First-principles data

compound	symmetry	system	method	remark	result
intermetallic MnNiGa	I4mm	-	r2SCAN	-	D(E) averaged from about 0.2 eV below to about 0.2 eV above E_F 0.475 states/eV per atom; avg. Fermi velocity v_F 5.167 10⁵ m/s; degree of spin polarisation around E_F -24.16 %; maximum local spin moment 3.848 μB
fluorite-type lutetium dihydride	Fm3̄m	+3% shear strain between [001] and [110]	r2SCAN	-	D(E) averaged from about 0.2 eV below to about 0.2 eV above E_F 0.181 states/eV per atom; avg. Fermi velocity v_F 7.673 10⁵ m/s; polarization-averaged intraband plasma energy 5.259 eV; ρ_0λ averaged over transport directions 13.94 10⁻¹⁶ Ω m²; energy difference ΔE with respect to the unstrained lattice 2.459 meV/atom; τ_shear 2.539 GPa
NbTiGeSi₃	C2	-	r2SCAN-L	-	D(E) averaged from about 0.2 eV below to about 0.2 eV above E_F 0.268 states/eV per atom
zirconium cadmium carbide (Zr₂CdC)	P6₃/mmc	-	HSE06	-	D(E) averaged from about 0.2 eV below to about 0.2 eV above E_F 0.447 states/eV per atom
intermetallic Hf₂RuAl₃	R3̄m	-	LAK	-	D(E) averaged from about 0.2 eV below to about 0.2 eV above E_F 0.703 states/eV per atom
VRu2Zn	P4/mmm	-	vdW-DF3-opt2	-	D(E) averaged from about 0.2 eV below to about 0.2 eV above E_F 0.690 states/eV per atom; avg. Fermi velocity v_F 3.492 10⁵ m/s; Hill shear modulus 90.19 GPa; Hill Young's modulus E_H 239.5 GPa; elastic constant C11 358.8 GPa; elastic constant C12 178.4 GPa
intermetallic TiAgZnAl	Pmmm	-	WC	-	D(E) averaged from about 0.2 eV below to about 0.2 eV above E_F 0.680 states/eV per atom; avg. Fermi velocity v_F 3.860 10⁵ m/s
hafnium titanium aluminum carbide (Hf₃TiAl₂C₂)	P3m1	-	r2SCAN	-	D(E) averaged from about 0.2 eV below to about 0.2 eV above E_F 0.295 states/eV per atom
intermetallic TaTi₃Mo₄	Pmmm	-	HSE06	-	D(E) averaged from about 0.2 eV below to about 0.2 eV above E_F 1.207 states/eV per atom
intermetallic Sc₃RhNi₂	P4/mmm	-	PBEsol	-	D(E) averaged from about 0.2 eV below to about 0.2 eV above E_F 0.578 states/eV per atom
intermetallic Cu₃Ir₄Pb₂	P3̄m1	-	PBEsol	-	D(E) averaged from about 0.2 eV below to about 0.2 eV above E_F 0.557 states/eV per atom; elastic constant C11 301.4 GPa; elastic constant C12 167.0 GPa; elastic constant C13 161.6 GPa; elastic constant C33 174.7 GPa; elastic constant C44 24.09 GPa
intermetallic MnFePtAl	F4̄3m	-	r2SCAN+rVV10	doubtful: the run may have ended in a false, metastable or unconverged electronic or spin state	D(E) averaged from about 0.2 eV below to about 0.2 eV above E_F 1.288 states/eV per atom; avg. Fermi velocity v_F 2.163 10⁵ m/s; degree of spin polarisation around E_F -68.68 %; maximum local spin moment 3.501 μB
LaBiRuAlO₆	R3	-	WC	-	D(E) averaged from about 0.2 eV below to about 0.2 eV above E_F 0.445 states/eV per atom; degree of spin polarisation around E_F -87.29 %; maximum local spin moment 0.552 μB
intermetallic HfV₅	P3̄m1	on the lattice of NbV5	r2SCAN+SOC	-	D(E) averaged from about 0.2 eV below to about 0.2 eV above E_F 1.512 states/eV per atom
lanthanum nickel zinc silicide (La₂NiZnSi₂)	Pmm2	-	HSE06	-	D(E) averaged from about 0.2 eV below to about 0.2 eV above E_F 0.464 states/eV per atom
Ni2CuAl3	P-3m1	-	TM	-	D(E) averaged from about 0.2 eV below to about 0.2 eV above E_F 0.260 states/eV per atom
HfMoS₃Te	P3m1	+1.6% biaxial strain in the (0001) plane	optPBE-vdW	-	D(E) averaged from about 0.2 eV below to about 0.2 eV above E_F 0.358 states/eV per atom; energy difference ΔE with respect to the unstrained lattice 6.380 meV/atom; average in-plane normal stress (+ tensile, − compressive) 2.886 GPa
scandium copper silicide (ScCuSi)	P6̄2m	-	HSEsol	-	D(E) averaged from about 0.2 eV below to about 0.2 eV above E_F 0.122 states/eV per atom
W3S2Se4	P3m1	-	HLE17	doubtful	D(E) averaged from about 0.2 eV below to about 0.2 eV above E_F 0.414 states/eV per atom
AuAg3	I4/mmm	-3% biaxial strain in the (001) plane	HSE06	-	D(E) averaged from about 0.2 eV below to about 0.2 eV above E_F 0.222 states/eV per atom; avg. Fermi velocity v_F 15.12 10⁵ m/s; energy difference ΔE with respect to the unstrained lattice 10.79 meV/atom; average in-plane normal stress (+ tensile, − compressive) -3.632 GPa
intermetallic Sc₃NiCu₂	Cmmm	+3% biaxial strain in the (001) plane	vdW-DF3-opt2	-	D(E) averaged from about 0.2 eV below to about 0.2 eV above E_F 0.744 states/eV per atom
MoAu3Zn2	P4/mmm	on the lattice of MoRh3Zn2	LDA	-	D(E) averaged from about 0.2 eV below to about 0.2 eV above E_F 0.411 states/eV per atom
intermetallic NbIr₃	Pm3̄m	+1.5% biaxial strain in the (001) plane	LDA (VWN)	-	D(E) averaged from about 0.2 eV below to about 0.2 eV above E_F 0.427 states/eV per atom; avg. Fermi velocity v_F 5.862 10⁵ m/s
TiNbMoCu	F-43m	-1% biaxial strain in the (001) plane	HSEsol	-	D(E) averaged from about 0.2 eV below to about 0.2 eV above E_F 0.736 states/eV per atom; avg. Fermi velocity v_F 4.192 10⁵ m/s; energy difference ΔE with respect to the unstrained lattice 1.653 meV/atom; average in-plane normal stress (+ tensile, − compressive) -1.952 GPa